{"formula": "KNbCl₆ (potassium hexachloroniobate(V))", "sg": "F4̄3m", "xc": "optB88-vdW", "remark": "doubtful", "mean electron effective mass [m_e]": 1.53}
{"formula": "Mn₃Ni₆InGa₂", "sg": "P3̄m1", "case": "(0001)-plane biaxial strain: -2.4%", "xc": "MACE-MPA-0 (machine-learned potential)", "energy relative to the unstrained cell [meV/atom]": 13.96, "mean in-plane stress, positive in tension [GPa]": -7.293}